[r2SCAN+rVV10 with HSE06 band edges] 2H-tungsten(IV) sulfide, interstitial N (remark: a lower state may be missing; such peaks were too low in GaN): PL band maximum ħω_max for radiative capture of a CBM electron in charge state 0 = 0.78 eV
[r2SCAN with HSE06 band edges] 4H-carborundum, interstitial Ru (remark: a lower state may be missing; a charge may not be stable; such peaks were too low in GaN): luminescence peak if a centre of charge +1 captures a hole radiatively = 1.92 eV
[r2SCAN+rVV10 with HSE06 band edges] rhombohedral molybdenum(IV) sulfide, As at the Mo position (remark: such peaks were too low in GaN; this method missed its lab check on levels): PL band maximum ħω_max for radiative capture of a CBM electron in charge state 0 = 1.08 eV
[r2SCAN with HSE06 band edges + a polaron self-interaction correction] rutile TiO2 (space group P42/mnm), Sb on Ti's site (remark: such peaks were too low in GaN; this method missed its lab check on levels): luminescence peak if a centre of charge 0 captures a hole radiatively = 2.51 eV
[r2SCAN+rVV10 with HSE06 band edges] 1T-hafnium(IV) sulfide, interstitial W (remark: a lower state may be missing; such peaks were too low in GaN): PL band maximum ħω_max for radiative capture of a CBM electron in charge state +3 = 0.74 eV
[r2SCAN with HSE06 band edges + a polaron self-interaction correction] zircon-type ZrSiO₄, Sc at the Zr position (remark: a charge may not be stable; such peaks were too low in GaN; this method missed its lab check on levels): PL band maximum ħω_max for radiative capture of a CBM electron in charge state 0 = 4.50 eV
[r2SCAN with HSE06 band edges] C (space group Fd-3m), Cd on C's site (remark: such peaks were too low in GaN): luminescence peak if a centre of charge -1 captures a hole radiatively = 2.62 eV
[r2SCAN+rVV10 with HSE06 band edges] hexagonal boron nitride, Cu at the B position (remark: such peaks were too low in GaN; this method missed its lab check on levels): luminescence peak if a centre of charge -1 captures a hole radiatively = 2.72 eV
[r2SCAN with HSE06 band edges + a polaron self-interaction correction] ZnSe (zinc monoselenide), interstitial P (remark: a lower state may be missing; a charge may not be stable; such peaks were too low in GaN): PL band maximum ħω_max for radiative capture of a CBM electron in charge state 0 = 0.40 eV
[r2SCAN with HSE06 band edges + a polaron self-interaction correction] MgO (magnesium monoxide), Y at the Mg position (remark: such peaks were too low in GaN; this method missed its lab check on levels): luminescence peak if a centre of charge 0 captures a hole radiatively = 4.85 eV
[r2SCAN with HSE06 band edges] zinc-blende GeSi (space group F-43m, no. 216), interstitial N (remark: a lower state may be missing; such peaks were too low in GaN): luminescence peak if a centre of charge -1 captures a hole radiatively = 0.44 eV
[r2SCAN with HSE06 band edges] HfZrO₄ (hafnium zirconate) (space group P2₁, no. 4), Ge at the Zr position, alloy with an ordered atomic arrangement (remark: such peaks were too low in GaN): luminescence peak if a centre of charge -2 captures a hole radiatively = 2.29 eV
[r2SCAN with HSE06 band edges] alpha-Al2O3 (space group R-3c), interstitial Pd (remark: a lower state may be missing; such peaks were too low in GaN): luminescence peak if a centre of charge 0 captures a hole radiatively = 2.53 eV
[r2SCAN with HSE06 band edges] C-type yttrium(III) oxide, Cu at the Y position, Wyckoff 8a site, 6-fold coordinated by O, mean neighbour distance 2.28 Å (remark: such peaks were too low in GaN; this method missed its lab check on levels): luminescence peak if a centre of charge -2 captures a hole radiatively = 1.76 eV
[r2SCAN with HSE06 band edges] beta-trisilicon tetranitride, vanadium at the Si position (remark: such peaks were too low in GaN; this method missed its lab check on levels): luminescence peak if a centre of charge -1 captures a hole radiatively = 2.30 eV
[r2SCAN with HSE06 band edges] Al₃N₄Y (space group Cm, no. 8), interstitial O, alloy with an ordered atomic arrangement (remark: a lower state may be missing; such peaks were too low in GaN): luminescence peak if a centre of charge -2 captures a hole radiatively = 1.29 eV
[r2SCAN with HSE06 band edges] ZrO₂ (zirconium oxide) (space group Pca2₁, no. 29), Ni at the Zr position (remark: such peaks were too low in GaN; this method missed its lab check on levels): PL band maximum ħω_max for radiative capture of a CBM electron in charge state -1 = 2.60 eV
[r2SCAN with HSE06 band edges] ZnInGaO₄ (IGZO) (space group R3m, no. 160), Rh at the Ga position (remark: such peaks were too low in GaN): PL band maximum ħω_max for radiative capture of a CBM electron in charge state +1 = 0.96 eV
[r2SCAN+rVV10 with HSE06 band edges] zinc-blende InP (space group F-43m), interstitial Al (remark: a lower state may be missing; an unsure finite-size correction; such peaks were too low in GaN): luminescence peak if a centre of charge +2 captures a hole radiatively = 0.55 eV
[r2SCAN with HSE06 band edges] ferroelectric orthorhombic hafnium dioxide, Nb at the Hf position (remark: such peaks were too low in GaN; this method missed its lab check on levels): luminescence peak if a centre of charge 0 captures a hole radiatively = 2.95 eV
[r2SCAN with HSE06 band edges + a polaron self-interaction correction] zinc-blende AlAs (space group F-43m), Rh on Al's site (remark: such peaks were too low in GaN): PL band maximum ħω_max for radiative capture of a CBM electron in charge state +1 = 1.09 eV
[r2SCAN+rVV10 with HSE06 band edges] cadmoselite (cadmium(II) selenide), interstitial Ru (remark: a lower state may be missing; such peaks were too low in GaN): luminescence peak if a centre of charge 0 captures a hole radiatively = 1.02 eV
[r2SCAN with HSE06 band edges] tausonite (strontium titanium oxide), La at the Ti position (remark: such peaks were too low in GaN; this method missed its lab check on levels): PL band maximum ħω_max for radiative capture of a CBM electron in charge state 0 = 1.29 eV
[r2SCAN with HSE06 band edges] beta-gallia, interstitial Ta (remark: a lower state may be missing; an unsure finite-size correction; such peaks were too low in GaN): luminescence peak if a centre of charge +3 captures a hole radiatively = 1.01 eV
[r2SCAN with HSE06 band edges] α-AlF3 (space group R-3c), interstitial Cl (remark: a lower state may be missing; the guest may have taken a host atom's site; such peaks were too low in GaN): luminescence peak if a centre of charge -1 captures a hole radiatively = 2.26 eV
[r2SCAN with HSE06 band edges] GeSi₃ (space group P-4m2, no. 115), Mn at the Si position, ordered alloy, Wyckoff position 2g with 2 Si and 2 Ge neighbors at an average distance of 2.38 Å (remark: such peaks were too low in GaN; this method missed its lab check on levels): luminescence peak if a centre of charge -1 captures a hole radiatively = 0.52 eV
[r2SCAN with HSE06 band edges] Al₇InN₈ (space group Cm, no. 8), As at the Al position, ordered-alloy cell, site 2a, N coordination number 4, mean interatomic distance to these N atoms 1.91 Å (remark: such peaks were too low in GaN): luminescence peak if a centre of charge 0 captures a hole radiatively = 1.54 eV
[r2SCAN with HSE06 band edges] cubic Sc2O3 (space group Ia-3), B on O's site (remark: an unsure finite-size correction; such peaks were too low in GaN): PL band maximum ħω_max for radiative capture of a CBM electron in charge state +5 = 1.90 eV
[r2SCAN+rVV10 with HSE06 band edges + a polaron self-interaction correction] cristobalite-like germanium(IV) selenide (space group I-42d, no. 122), B at the Ge position (remark: a charge may not be stable; such peaks were too low in GaN; this method missed its lab check on levels): PL band maximum ħω_max for radiative capture of a CBM electron in charge state 0 = 1.26 eV
[r2SCAN+rVV10 with HSE06 band edges] AlSb (aluminium antimonide), interstitial Cr (remark: a lower state may be missing; the guest may have taken a host atom's site; such peaks were too low in GaN): luminescence peak if a centre of charge -1 captures a hole radiatively = 1.12 eV
[r2SCAN with HSE06 band edges] Dy₂O₃ (dysprosium(III) oxide) (space group Ia-3, no. 206), interstitial C (remark: a lower state may be missing; such peaks were too low in GaN): luminescence peak if a centre of charge +1 captures a hole radiatively = 1.74 eV
[r2SCAN with HSE06 band edges] wurtzite AlN (space group P63mc), As on Al's site (remark: such peaks were too low in GaN): luminescence peak if a centre of charge 0 captures a hole radiatively = 1.84 eV